Calculated properties

At the RPBE//rev-vdW-DF2 level, CH3CH(CH3)OH* dissociation into CH3CH(CH2)OH* + H* on the Mo(110) surface at an acac coverage of 2.3 nm⁻² (1.75 nm² cell, acac: acetylacetonate) (remark: the layer has a lower arrangement that the search missed; any barrier to entering the layer is left out) shows an energy of the transition state relative to the gas-phase reactant of 1.79 eV.
At the r2SCAN+rVV10 level, a free-standing α-PbO2-type (Pbcn) SnO2(001) slab with 10 cation layers (indexed on a 4.7 × 5.7 × 5.2 Å cell, bare) (remark: not checked against measurements) shows a mean cation Bader charge in cation layer 1 (counted from the surface, mean of both faces) of 2.47 e, a mean cation Bader charge in cation layer 2 (counted from the surface, mean of both faces) of 2.59 e, a mean cation Bader charge in cation layer 3 (counted from the surface, mean of both faces) of 2.59 e, a mean cation Bader charge in cation layer 4 (counted from the surface, mean of both faces) of 2.59 e and a mean cation Bader charge in cation layer 5 (counted from the surface, mean of both faces) of 2.59 e.
According to DFT (r2SCAN), a bromine interstitial defect (Br_i) in TiAlN2 in I41/amd, no. 141 (most stable site, Br takes a site of N and pushes that atom out, Br next to 3 Al and 3 Ti and 8 N, host N displaced off the lattice sites, Br taken from HBr with release of H2) (remark: not checked against measurements; the small cell strains the interstitial, raising its energy) has a solution energy (without zero-point energy) of 10.55 eV and a solution energy (with zero-point energy) of 10.57 eV.
According to ωB97M-V/SMD//B3LYP-D4 with 12 explicit outer waters, the reaction [Pb(C6H5N3)(H2O)4]²⁺ ⇌ [Pb(C6H4N3)(H2O)4]⁺ + H⁺ in aqueous solution (ligand, in any protonation state: benzotriazole) (remark: this method missed its lab check; the method's mean absolute error on like measurements is 1.6 log units; a structure keeps a stray imaginary mode) has a pKa at 25 °C of 6.2 and a standard Gibbs energy of reaction at 25 °C of 35.1 kJ/mol.
According to DFT (PBEsol), diffusion of the pair of substitutional Al and a vacancy on Si sites along the Σ11 (113)[1-10] symmetric tilt grain boundary in fluorite NiSi2 (remark: not checked against measurements) has a migration barrier (along [1-10]) of 2.07 eV, a migration barrier (along [33-2]) of 2.55 eV, a migration barrier in the easiest direction minus the bulk's of 0.76 eV and a migration barrier in the easiest direction minus the bulk's, plus the segregation energy of 0.03 eV.
According to hybrid DFT (HSE06), C on N's site next to a vacancy of Al in wurtzite AlN in P63mc (net spin 0 μB at charge +2 and 1 μB at charge +1) (remark: it has rearranged away from the named sites; the same atoms are lower as another defect; one charge is never the lowest (negative U); an unsure charge correction; such barriers missed their lab check, and real ones can be far lower) has a classical capture barrier from the configuration-coordinate curves (electron capture at charge +2) of 1.74 eV, a Marcus capture barrier (electron capture at charge +2) of 0.59 eV, a classical capture barrier from the configuration-coordinate curves (hole capture at charge +1) of 1.19 eV and a Marcus capture barrier (hole capture at charge +1) of 0.59 eV.
At the PBEsol on r2SCAN geometries level, vacancy-mediated migration of osmium in molybdenum monocarbide in P-6m2, no. 187 (on Mo's site, paired with a vacancy of Mo) (remark: the same calculation in r2SCAN missed its lab check) shows an activation energy of diffusion at a fixed vacancy concentration of 3.27 eV.
At the LAK ΔSCF on r2SCAN geometries level, an O atom (neighbours Ga at 1.89 Å (which has 5 O), In at 2.11 Å (5 O), In at 2.14 Å (5 O), In at 2.36 Å (6 O)) in amorphous indium gallium oxide with an atomic In:Ga ratio of 1:2 (defect-free, quenched sample 4) (remark: not checked against measurements; a learned potential made the glass) shows a core-level O 1s binding-energy shift (relative to its element's mean in the defect-free film) of -0.14 eV.
At the detailed balance with unit sticking on rev-vdW-DF2 level, AlH2Cl adsorbate on Al/Cu-terminated θ-phase CuAl2(101) (remark: this method missed its lab check on binding energies) shows a log10 of the desorption rate constant in s⁻¹ (200 °C) of 1.4, a log10 of the desorption rate constant in s⁻¹ (300 °C) of 4.1 and a log10 of the desorption rate constant in s⁻¹ (400 °C) of 5.9.
According to r2SCAN+rVV10//rev-vdW-DF2, the reaction Co(acac)3(g) + 1/3 Si3H8(g) → CoSi(s) + 9/2 C2H4(g) + 6 CO(g) + 17/6 H2(g) (acac: acetylacetonate) (remark: this method missed its lab check, putting depositions too far uphill) has an electronic reaction energy of 11.25 eV, a reaction free energy with each gas at 1 bar (200 °C) of 1.38 eV, a reaction free energy with each gas at 1 bar (300 °C) of -0.42 eV and a reaction free energy with each gas at 1 bar (400 °C) of -2.22 eV.
At the HSE06 on r2SCAN geometries level, an O atom (bonded to 2 Ga and 1 Zn; 3.88 Å from the defect) at interstitial H (charge -1; as H on metal; nearest metals Ga at 1.7 Å, Ga at 1.8 Å, Ga at 2.8 Å, Ga at 3.0 Å and Ga at 3.6 Å) in amorphous Ga-Zn oxide (Ga:Zn = 5:1) (remark: such values missed their lab check; a learned potential made the glass; usually not the lowest form at this charge; includes a lasting rearrangement of the glass) shows a quadrupole coupling C_Q of ¹⁷O of 5.61 MHz.
At the ωB97M-V//r2SCAN+rVV10 level, the ligand transfer F* + SiCl3(CH3) → Cl* + SiFCl2(CH3), which hands Cl to a top In atom (originally bonded to 6 F) on InF3(01-12) (1.17 nm² cell) (remark: not checked against measurements) shows an energy of the most strongly bound state found (relative to the separated reactants) of -1.43 eV and a reaction energy (from the most strongly bound state found to the separated products) of 0.59 eV.